| compound | case | functional | remark | result |
|---|---|---|---|---|
| atomic N adsorbed on Ir(111), with a quarter layer of O in fcc hollows (2×2) | coverage of 0.98 nm⁻² | r2SCAN+rVV10 | not checked against measurements | ΔE_ads (negative means binding) -4.68 eV; binding energy relative to ½ N2 (negative = more stable than ½ N2) 0.11 eV |
| SiF2(CH3)2/Mo(110) | - | RPBE//rev-vdW-DF2 | the same calculation in rev-vdW-DF2 missed its lab check | binding energy to the surface (negative if bound) 0.20 eV; ΔE_form (ref. CH4(g), SiH4(g), HF(g), H2(g)) -1.67 eV |
| SiH3(NiPr2) adsorbed on amorphous SiO2 with 4.1 Si-CH3 per nm² | coverage 0.69 per nm², intact | RPBE-D3//r2SCAN+rVV10 | not checked against measurements; one small patch, and a learned potential made the glass | ΔE_ads (negative means binding) -0.60 eV |
| atomic Cl adsorbed on 4H-SiC(0001), with one H on each top Si atom | coverage 1.02 per nm² | ωB97M-V//r2SCAN+rVV10 | not checked against measurements; at best metastable, as a reacted form is lower in r2SCAN+rVV10; a bond of the surface opens | ΔE_ads (negative means binding) 0.38 eV; binding energy relative to ½ Cl2 (negative = more stable than ½ Cl2) 1.63 eV |
| SiMe3(NHSiMe3) adsorbed on Si(100)-(2×1), with one OH and one H on each dimer, and every OH on the same side of the row | coverage 0.85 per nm², intact | rev-vdW-DF2//r2SCAN+rVV10 | not checked against measurements | ΔE_ads (negative means binding) -0.85 eV |
| iPrNH2 adsorbed on hydroxylated α-Al2O3(0001), with 15.3 bridging OH per nm² | coverage 0.73 per nm², intact | r2SCAN+rVV10 | not checked against measurements | ΔE_ads (negative means binding) -0.65 eV |
| SiMe2(NMe2)2 adsorbed on bare anatase TiO2(101) | molecular adsorption, coverage 0.86 nm⁻² | ωB97M-V//r2SCAN+rVV10 | not checked against measurements | ΔE_ads (negative means binding) -1.67 eV |
| CF3COOH adsorbed on hydroxylated monoclinic HfO2(-111), with 2.3 terminal OH and 2.3 bridging OH per nm² | coverage 0.76 per nm², intact | HSE06-D3//r2SCAN+rVV10 | not checked against measurements; at best metastable, as a reacted form is lower in r2SCAN+rVV10; a bond of the surface opens | ΔE_ads (negative means binding) -1.83 eV |
| atomic N adsorbed on bare Cu2O(111) | coverage 0.81 per nm² | r2SCAN+rVV10 | not checked against measurements; distant slab atoms move, so it may depend on the cell's size; the surface is metastable, as it has a lower form | ΔE_ads (negative means binding) -2.62 eV; binding energy relative to ½ N2 (negative = more stable than ½ N2) 2.17 eV |
| HfCp2Me2 adsorbed on β-Si3N4(0001) with 6.0 NH2 and 6.0 NH per nm² | molecular adsorption, coverage 0.67 nm⁻² | RPBE-D3//r2SCAN+rVV10 | not checked against measurements | ΔE_ads (negative means binding) -0.70 eV |
| N adatom on clean Ru(0001) | coverage of 0.99 nm⁻² | r2SCAN+rVV10 | this method missed its lab check | ΔE_ads (negative means binding) -6.12 eV; binding energy relative to ½ N2 (negative = more stable than ½ N2) -1.33 eV |
| N2H4/Ni(111) | - | RPBE//rev-vdW-DF2 | the same calculation in rev-vdW-DF2 missed its lab check | binding energy to the surface (negative if bound) -0.39 eV; formation energy referenced to gas-phase NH3 and H2 1.62 eV |
| SiH2(NHtBu)2 adsorbed on a free monolayer of MoS2 | molecular adsorption, coverage 0.72 nm⁻² | HSE06-D3//r2SCAN+rVV10 | not checked against measurements | ΔE_ads (negative means binding) -0.93 eV |
| SiH2Cl2/Ge(100)-(2×1)-H (one H bonded to each dimer atom) | molecular adsorption, coverage 0.78 nm⁻² | rev-vdW-DF2//r2SCAN+rVV10 | not checked against measurements | ΔE_ads (negative means binding) -0.26 eV |
| Al(CH3)3 adsorbed on Al-terminated θ-CuAl2(001) precovered with 2.2 acac per nm² | 1.83 nm² cell, acac: acetylacetonate | r2SCAN+rVV10//rev-vdW-DF2 | the same calculation in rev-vdW-DF2 missed its lab check on clean surfaces; the layer has a lower arrangement that the search missed | binding energy to the surface (negative if bound) -0.50 eV |
| W(110) with adsorbed NH3 and no other surface species or termination layer | molecular adsorption, coverage 0.88 nm⁻² | r2SCAN+rVV10 | this method missed its lab check | ΔE_ads (negative means binding) -1.34 eV |